Simulation summary

MnFe₂Ga₃ (space group Cmmm)
functional: PBEsol+DMFT
calculated energy band gap: 0.0 eV

RhNi₃Ag₂ (space group Amm2)
functional: HISS
density of electronic states g(E) within roughly 0.2 eV on either side of the Fermi level: 0.223 states/eV per atom
spin polarisation near the Fermi level: -15.76 %
largest on-site spin moment: 0.966 Bohr magnetons

WGaBr₆ (space group F4̄3m), on the lattice of WGaCl6
functional: r²SCAN
mean nearest-neighbor separation: 2.567 angstrom
mean radius of the first coordination shell around the bromine site: 2.447 angstrom

TiCr₂ (space group Fd3̄m), -1.2% uniaxial strain along [111]
functional: r²SCAN
E_strain: 1.357 meV per atom
σ_uniaxial (tensile > 0): -2.615 GPa

Sn₂MgO₃ (space group Pmn2₁), +2% biaxial strain in the (001) plane, other dimensions held
functional: BLYP
CBM effective mass: 0.48 m0

Al₄W₅ (space group P3̄m1)
functional: PET-OMAD-S (machine-learned potential)
lowest zone-centre optic mode frequency (negative when imaginary): 37.21 cm-1

Sn₄HgSeTe₄ (space group I4mm), +4.5% shear strain between [110] and [001]
functional: GGA-PBEsol
density of electronic states g(E) within roughly 0.2 eV on either side of the Fermi level: 0.292 states/eV per atom
E_strain: 0.238 meV per atom
shear stress component: 0.254 GPa

C₂₉H₂₃OP (space group Cc)
functional: PET-OMAD-S+D3(BJ) (machine-learned potential)
remark: doubtful: the cell isn't fully relaxed
lowest zone-centre optic mode frequency (negative when imaginary): 27.13 cm-1

K₃RbMgP₂ (space group R3m)
functional: r²SCAN
volume: 38 A^3/atom

TiRuRhAl (space group F4̄3m)
functional: DFT-LDA
density of electronic states g(E) within roughly 0.2 eV on either side of the Fermi level: 0.069 states/eV per atom
Hill shear modulus: 133.0 GPa
Young's modulus E in the Hill approximation: 337.2 GPa
elastic stiffness coefficient c11: 434.1 GPa
elastic stiffness coefficient c12: 145.5 GPa
elastic stiffness coefficient c44: 126.0 GPa

Ga₇PAs₆ (space group R3m), on the lattice of Al7PAs6
functional: r²SCAN
CBM effective mass: 0.06 m0

Ca₈Bi₃PO₂ (space group Amm2)
functional: HSE
calculated min. direct gap: 1.927 eV

BaCo₂Si (space group P6₃/mmc), -1.2% biaxial strain in the (0001) plane
functional: r²SCAN
density of electronic states g(E) within roughly 0.2 eV on either side of the Fermi level: 0.376 states/eV per atom
spin polarisation near the Fermi level: 12.03 %
largest on-site spin moment: 1.684 Bohr magnetons

Tl₃NbO₄ (space group I4̄2m)
functional: DFT-LDA
volume: 21 A^3/atom

Nd₂FeCoO₆ (space group P4/mmm), at 5 GPa
functional: GGA-PBEsol
volume: 10 A^3/atom

TiZr₃SSe₇ (space group P3m1)
functional: HSEsol
calculated energy band gap: 0.6 eV

Mn₂CrSiS₆ (space group R3), on the lattice of Mn2CrGeS6
functional: r²SCAN
magnetization M: 1.2 Bohr magnetons per atom

Cu₂Ag (space group P6₃/mmc)
functional: vdW-DF-C09
density of electronic states g(E) within roughly 0.2 eV on either side of the Fermi level: 0.257 states/eV per atom

C₂₁H₁₂OTe₂ (space group P2/c)
functional: rVV10
E_form: 0.0 eV/atom

Ti₅Al₃ (space group Cmmm)
functional: r²SCAN
unit-cell edge length a: 7.825 angstrom
cell length b: 8.304 angstrom
unit-cell parameter c: 4.021 angstrom
ρ: 4.071 g/cm^3
mean nearest-neighbor separation: 2.789 angstrom

Pb5SnS3Te3 (space group P3m1)
functional: GGA-PBEsol
median energy of optical excitations: 1.996 eV

Au2ZnSiSe4 (space group Pmn21), -1% uniaxial strain along [001]
functional: r²SCAN
CBM effective mass: 0.43 m0

BaSr₂MgP₂O (space group I4mm)
functional: HSE
calculated energy band gap: 2.1 eV

CoPdGe2Si2 (space group R-3m)
functional: r²SCAN
E_form: -0.1 eV/atom